Simulation summary

Q: What does r2SCAN meta-GGA give for an O atom (neighbours Zn at 2.01 Å (which has 4 O), Zn at 2.03 Å (4 O), In at 2.14 Å (5 O), In at 2.31 Å (4 O); 2.43 Å from the defect) at an O vacancy (charge 0; the missing O was bonded to 3 In and 1 Ga; nearest metals Ga at 1.6 Å, In at 1.9 Å, In at 2.4 Å, In at 2.4 Å and Ga at 3.5 Å) in amorphous In-Ga-Zn-O (In:Ga:Zn = 2:1:2) (remark: not checked against measurements; a learned potential made the glass; with the core hole its sign may differ)?
A: The initial-state contribution to the O 1s binding energy shift from the average over O atoms in the defect-free film is 0.38 eV and the initial-state oxygen 1s core-electron binding energy minus that of the same atom without the defect is 0.58 eV.

Q: What does RPBE give for the N impurity in a Σ3 [1-10](112) symmetric tilt boundary of FCC Cu (1.6 solutes per nm² of boundary) (remark: the same calculation in r2SCAN missed its lab check)?
A: The segregation energy at the most favorable segregation site, referenced to the lowest-energy bulk Cu site (negative means segregation is favorable) is -0.30 eV.

Task: estimate the transition-state theory with Eckart tunneling on PW6B95-D3(BJ)//ωB97X-D3(BJ) result for the oxidative addition reaction PtCl2(CO) + SiH4 → PtH(SiH3)Cl2(CO) in the gas phase (remark: the same calculation in ωB97M-V missed its lab check on rates; in ωB97M-V at 300 °C it's limited by collisions, so only an upper bound; part of the path wasn't followed, so the barrier may be higher; overstated, as the saddle lies below the reactants; may be far slower at low pressure).
Answer: log10 of the high-pressure-limit rate constant (cm³ molecule⁻¹ s⁻¹) at 100 °C -9.4, log10 of the high-pressure-limit rate constant (cm³ molecule⁻¹ s⁻¹) at 200 °C -9.3, log10 of the high-pressure-limit rate constant (cm³ molecule⁻¹ s⁻¹) at 300 °C -9.3 and log10 of the high-pressure-limit rate constant (cm³ molecule⁻¹ s⁻¹) at 400 °C -9.3

Q: What does PBEsol (partly with r2SCAN force constants) + T-matrix and Boltzmann transport give for B on Zn's site in ZnInGaO4 in R3m (ordered model, charge +1, no free-carrier scattering, 1e20 defects/cm³, averaged over directions) (remark: the same calculation in r2SCAN missed its lab check on dopants that give free carriers; the defect's scattering is probably a little low; the real, disordered material conducts heat much less well; probably a little high, from the phonon mesh)?
A: The reduction in lattice thermal conductivity at 300 K is 20 % and the 300 K thermal resistivity rise due to defects is 11 m K/kW.

Task: estimate the PBE0-D3(BJ) result for the gas-phase reaction Co(dmap)2 + H2O → Co(OH)(dmap) + Hdmap (dmap: 1-dimethylamino-2-propoxo) (remark: not checked against measurements; the saddle lies below the separated products; the products need a change of spin; the barrier from the reactants' complex may be much higher).
Answer: one-step activation enthalpy at 298 K relative to the separated reactants 10.7 kJ/mol and activation entropy ΔS‡ at 298 K and 1 bar, elementary step, referenced to the isolated reactants -155 J/(mol K)

Task: estimate the RPBE//r2SCAN+rVV10 result for the etch step (*Si)2(*SiCl)SiCl → the surface without it + SiCl2(g) (SiCl2 leaving, with its neighbour's Cl; biaxially strained by -2%) on (2×1) Si(100) with one chlorine atom chemisorbed on each atom of the surface dimers (1.14 nm² surface cell) (remark: r2SCAN+rVV10 missed its lab check on desorption; for the first to leave a perfect terrace; the product is barely a minimum).
Answer: desorption energy E<sub>des</sub> of the volatile product -0.18 eV

Task: estimate the r2SCAN+rVV10 result for dichlorobis(cyclopentadienyl)hafnium adsorbed on a full inhibitor layer of acetylacetone (enol) (bound by Hacac → C5H7O2* + ½ H2; 2.5 per nm²), less one molecule per cell, on clean ruthenium (0001) surface (1.57 nm² supercell).
Answer: shortest distance from the molecule's Cl to the surface's Ru 2.57 Å, h(Hf) of the precursor above the uppermost heavy atom of the unperturbed layer 1.8 Å and Q<sub>Bader</sub>(adsorbate) -0.02 e

Q: What does RPBE//rev-vdW-DF2 give for the reaction SiF3I* → SiF3* + I* on Si-terminated C54-TiSi2(111) (remark: the reactant is unbound in this method, so this means little)?
A: The activation energy from the adsorbed reactant is 0.47 eV.

Task: estimate the DFT (PBEsol) result for wurtzite ZnO with 25% Cd on the cation sublattice ((0001) layer biaxially strained by +1%, one Zn<sub>36</sub>Cd<sub>12</sub>O<sub>48</sub> quasirandom cell, no configurational averaging) (remark: not checked against measurements; the gap is narrow, which makes responses unsure).
Answer: ε<sub>⊥</sub>^S (static, E ⊥ c) 12.12 and static dielectric tensor component ε<sub>33</sub> at fixed strain 12.81

Q: What does r2SCAN+rVV10 give for the etch step HF(g) → F (on 1 Mo) + H (on 2 Mo) (HF splitting its H-F bond, starting over Mo and S) on monolayer MoS2, with one top S in 16 missing (1.40 nm² surface cell) (remark: not checked against measurements)?
A: The activation energy E<sub>a</sub> with respect to the adsorbed reactant state is 0.50 eV, the transition-state energy relative to the separated reactants is 0.27 eV and the reverse barrier height is 0.41 eV.

Q: What does ωB97M-V//ωB97X-D3(BJ) give for the gas-phase reaction SiCl3(CH2CH2CH3) + Si(NH2)4 → SiCl2(NH2)(CH2CH2CH3) + SiCl(NH2)3 (second reactant: a molecular model of an amino group; surface modeled: silicon nitride) (remark: not checked against measurements)?
A: The reaction enthalpy ΔH<sub>r</sub> (298 K) is -15.0 kJ/mol, the Gibbs free energy change for the reaction at 100 °C and 1 bar is -26.3 kJ/mol, the Gibbs free energy change for the reaction at 200 °C and 1 bar is -29.3 kJ/mol, the Gibbs free energy change for the reaction at 300 °C and 1 bar is -32.3 kJ/mol and the Gibbs free energy change for the reaction at 400 °C and 1 bar is -35.4 kJ/mol.

Q: What does r2SCAN-D4//ωB97X-D3(BJ) give for the electron-induced loss of a singly charged chlorine cation from gas-phase NiCl<sub>2</sub>(OH<sub>2</sub>) leaving neutral NiCl(OH<sub>2</sub>) and 2 free electrons (remark: not checked against measurements; the double hybrid and the other functionals disagree)?
A: The thermochemical threshold at 0 K is 16.69 eV.

Task: estimate the HSE06 hybrid DFT result for interstitial Ta (Ta<sub>i</sub>) in alpha-Si<sub>3</sub>N<sub>4</sub> (using elemental reference phases for the atomic chemical potentials) (remark: a lower state may be missing; a hybrid suits this metal reservoir poorly; not checked against measurements).
Answer: formation energy for E<sub>F</sub> in the middle of the band gap 5.41 eV, thermodynamically stable charge state at E<sub>F</sub> = E<sub>VBM</sub> + E<sub>g</sub>/2 1 e, formation energy at the VBM for charge state +3 -2.42 eV, formation energy at the VBM for charge state +2 -0.38 eV, formation energy at the VBM for charge state +1 2.35 eV and formation energy at the VBM for charge state -1 11.65 eV

Task: estimate the HSE06+rVV10 on r2SCAN+rVV10 geometries result for one Y atom on free-standing graphene with a four-atom hole (one C and its three neighbours) (remark: the same calculation in r2SCAN+rVV10 missed its lab check).
Answer: E<sub>sheet</sub> + E<sub>free</sub> atom − E<sub>sheet</sub>+atom at the most stable site 5.90 eV, E<sub>TS</sub> (through-sheet penetration, free atom = 0) -4.85 eV, ΔE at the most stable site, relative to an adatom on the defect-free sheet -4.21 eV and transition-state energy for passing through the sheet, relative to an adatom on the pristine sheet -3.16 eV

Q: What does r2SCAN+rVV10 give for the reaction Ru(cymene)(chd·H)* + H2 → RuH(cymene)* + chd·H2 on methylated amorphous SiO2 (a model of SiOCH), with 2.8 Si-CH3 and 1.4 OH per nm², carrying the product of O-H* + Ru(cymene)(chd) → O-Ru(cymene)(chd·H)* (1.45 nm² cell) (remark: one patch of a glass that a learned potential made; the slab may have a lower form)?
A: The d<sub>TS</sub>(H–C) of the bond formed in the reaction is 1.63 Å, the d<sub>TS</sub>(Ru–H) of the bond formed in the reaction is 1.65 Å, the H-H distance at the transition state, for a bond that the reaction breaks is 1.06 Å, the Ru–C separation at the saddle point for the bond that breaks is 2.31 Å, the lower bound for the imaginary normal-mode frequency of the first-order saddle point is 762 cm-1 and the ZPE contribution to the energy of the transition state measured from the separated reactants is 0.07 eV.

Q: What does PBEsol (partly with r2SCAN force constants) + T-matrix give for interstitial Cu (Cu<sub>i</sub>) in bixbyite In<sub>2</sub>O<sub>3</sub> in Ia-3, cubic (charge state +1) (remark: not checked against measurements; the defect's scattering is probably a little low; a weak resonance can come from the cell's size; rough, as an atom is too loosely held to be harmonic)?
A: The resonance frequency for phonon scattering is 1.1 THz.

Q: What does r2SCAN meta-GGA give for an O atom (bonded to 3 Ga; 3.90 Å from the defect) at interstitial H (charge -1; as H on metal; nearest metals Ga at 1.6 Å, Ga at 2.1 Å, Ga at 2.8 Å, Ga at 2.8 Å and Ga at 3.5 Å) in Ga<sub>2</sub>O<sub>3</sub> in the amorphous phase (remark: not checked against measurements; a learned potential made the glass; usually not the lowest form at this charge; without the cell's charged background, about 0.2 eV higher per unit of positive charge; with the core hole its sign may differ)?
A: The initial-state contribution to the O 1s binding energy shift from the average over O atoms in the defect-free film is -0.39 eV and the initial-state oxygen 1s core-electron binding energy minus that of the same atom without the defect is -0.04 eV.

Q: What does BEEF-vdW on rev-vdW-DF2 geometries give for an ordered monolayer of the phosphonic acid C10H6F17O3P (R-PO(OH)2 → RPO3H* + H*, R = 1H,1H,2H,2H-perfluorodecyl, H* on a surface anion) on pristine m-HfO<sub>2</sub>(-111) (packing density 3.44 molecules/nm², 3 per supercell) (remark: this kind of calculation missed its lab check; such changes were mostly too negative)?
A: The surface-dipole contribution to the work function change on coating (vacuum-level step, no band bending) is 0.56 eV.

Task: estimate the PBEsol on HSE06 geometries result for B replacing C (B<sub>C</sub>) in zinc blende SiC (3C polytype, charge 0, spin 1/2, about C1 symmetry, nucleus: Si with 3 C at 1.87 to 1.88 Å and 1 B at 2.02 Å, 2.02 Å from the atom with the most spin).
Answer: spin density integrated over the atom's Voronoi cell 0.093 electrons

Task: estimate the B2GP-PLYP-D3(BJ)//ωB97X-D3(BJ) result for the gas-phase dissociative electron attachment e⁻ + Zr(iPr)(OMe)3 → Zr(OMe)3 + iPr⁻ (remark: not checked against measurements).
Answer: thermochemical threshold at 0 K 3.03 eV

Task: estimate the rev-vdW-DF2 result for the reaction Ta(NH2)Br5* → Ta(HBr)(NH)Br4* on N-terminated ε-TaN(10-11) (remark: this method missed its lab check; the barrier may be far too high, as the path may not begin at the reactant's lowest pose).
Answer: activation energy from the adsorbed reactant 2.04 eV

Task: estimate the r2SCAN meta-GGA result for an In atom (bonded to 6 O; to 5 O without the defect; 2.93 Å from the defect) at an O vacancy (charge 0; the missing O was bonded to 3 In and 1 Zn; nearest metals In at 1.5 Å, Zn at 1.8 Å, In at 2.3 Å, In at 2.9 Å and Zn at 3.3 Å) in amorphous In-Ga-Zn-O (In:Ga:Zn = 5:1:6) (remark: such values missed their lab check, which had only other elements; a learned potential made the glass; the sign means little, as η is near 1).
Answer: indium-115 quadrupolar coupling C_Q -308 MHz and quadrupolar asymmetry 0.94

Task: estimate the ωB97M-V//ωB97X-D3(BJ) result for gaseous RhI3⁻ (anion of: rhodium triiodide) (remark: a ground state's spin is unsure).
Answer: GS spin multiplicity 4

Q: What does optB88-vdW//rev-vdW-DF2 give for the reaction Sc(Cp)* + H* → Sc* + CpH* on Al/Sc-terminated Al3Sc(111) (remark: the same calculation in rev-vdW-DF2 missed its lab check; the saddle is only one stage's, and another may be higher; DFT didn't follow the whole path)?
A: The ΔE‡ from the separately adsorbed reactants is 2.79 eV.

Task: estimate the r2SCAN meta-GGA result for the impurity-diffusion jump of one tin atom into a neighboring tantalum vacancy in Ta in Im-3m, cubic (hop length 2.86 Å, hop vector (0.5, 0.5, 0.5) in units of the lattice vectors a, b, c) (remark: not checked against measurements).
Answer: forward hop barrier 0.79 eV

Task: estimate the DFT (PBEsol) result for yttrium and tantalum co-doped HfO<sub>2</sub>, monoclinic P21/c polymorph, 6.25% and 6.25% of cation sites respectively (zero pressure, one Hf<sub>28</sub>Y<sub>2</sub>Ta<sub>2</sub>O<sub>64</sub> SQS) (remark: not checked against measurements).
Answer: average ion-clamped dielectric constant ε<sub>∞</sub> 4.98

Q: What does LAK on r2SCAN geometries give for a Ga atom (bonded to 4 O and 1 H; to 4 O without the defect; 2.04 Å from the defect) at an O vacancy holding one H (charge -1; as H on metal; the missing O was bonded to 3 Ga; nearest metals Ga at 2.1 Å, Ga at 2.2 Å, Ga at 2.3 Å, Ga at 3.1 Å and Ga at 3.7 Å) in amorphous ternary oxide containing indium and gallium in a mole ratio of 1 to 5 (remark: such values missed their lab check; a learned potential made the glass; metals trap two of the electrons, and in HSE06 such forms are almost never as stable as charge +1; includes a lasting rearrangement of the glass)?
A: The ⁷¹Ga C_Q is 19.1 MHz.

Q: What does LC-ωPBE-D3(BJ)/SMD//B3LYP-D4 give for ethylenediamine-mediated hydrolysis of the Si–O linkage in the SiO<sub>2</sub> model compound Si(OSiH<sub>3</sub>)<sub>2</sub>(OH)-OSiH<sub>3</sub> under aqueous conditions (with 3 extra explicit water molecules and 1 M etchant, via an associative route) (remark: this method missed its lab check)?
A: The effective activation Gibbs energy at 25 °C (maximum rise above the lowest preceding minimum, reactants included) is 50.6 kJ/mol and the decadic logarithm of the Eyring–Polanyi rate per bond in s⁻¹ at 25 °C with etchant at 1 mol dm⁻³ is 3.9.

Q: What does r2SCAN-D4//ωB97X-D3(BJ) give for the dissociative attachment of a free electron to GeOBr<sub>2</sub> (gas phase, products GeBr<sub>2</sub>⁻ and O) (remark: not checked against measurements)?
A: The thermochemical threshold at 0 K is 1.83 eV.

Task: estimate the r2SCAN with spin–orbit coupling + Boltzmann transport with a constant mean free path result for HfCd in P4/nmm (r2SCAN structure) (remark: the same calculation in r2SCAN missed its lab check; a component's sign depends on the scattering that is assumed).
Answer: initial slope dρ_H/dB of the ordinary Hall resistivity for B ∥ a at 295 K (negative if electron-like) 5.73 ×10⁻¹⁰ m³/C, low-field ordinary R<sub>H</sub> (295 K, H ∥ c) -1.52 ×10⁻¹⁰ m³/C and directionally averaged low-field Hall coefficient R<sub>0</sub> at T = 295 K 3.31 ×10⁻¹⁰ m³/C

Task: estimate the scalar-relativistic ωB97M-V result for a pair of neutral Tc and Ag atoms in vacuum (lowest-energy state found, zero impact parameter, as a function of c.m. collision energy) (remark: not checked against measurements).
Answer: r<sub>min</sub>(E = 1000 eV) 0.695 Å and r<sub>min</sub>(E = 3000 eV) 0.4947 Å

Task: estimate the r2SCAN meta-GGA result for B replacing Ga (B<sub>Ga</sub>) in wurtzite GaN (charge 0, C3v symmetry, local vibrational mode: the 4th highest of 4, in a phonon gap).
Answer: fraction of the mode's kinetic energy localized on the defect's B atom 0.22, modal KE fraction (N neighbour, 1.68 Å from defect B) 0.17, modal KE fraction (N neighbour, 1.67 Å from defect B) 0.16, mode kinetic energy fraction on N at 1.66 Å from the defect B atom (higher value of 2 such neighbors) 0.13, fraction of the mode's kinetic energy on an N atom 1.66 Å from the defect's B (smaller fraction of 2 such atoms) 0.12 and angle between the c axis and the displacement of the defect B atom 27 deg